We ran r²SCAN+U on RhMo3O12 [P1] and found that its magnetization M is 0.00 μB per atom. When tetragonal MgBeTe2 [I-42d] is calculated with HSE, the calculated minimum direct band gap is 2.85 eV. When monoclinic Y2Zn2TaN5 [P21/m] is calculated with r²SCAN, the crystal density is 6.85 g/cm^3, the decomposition energy (negative if stable) is 7 meV per atom and the crystal binding energy relative to isolated atoms is 5.50 eV atom⁻¹. We ran r²SCANh on orthorhombic CoSO4 [Pnma] and found that its formation energy is -1.54 eV atom⁻¹. When CoSO4 (Pnma) is measured, the formation enthalpy is -867.9 kJ/mol (298 K).